Computed values

zinc-blende GaAs (F-43m), B on Ga's site next to O on As's site, charge 0, spin 1/2, about C3v symmetry by r2SCAN on HSE06 geometries (remark: this charge is never the stable one) → spin population summed over all As atoms 0.12 electrons, spin population summed over all B atoms 0.60 electrons, spin population summed over all Ga atoms 0.25 electrons, spin population summed over all O atoms 0.03 electrons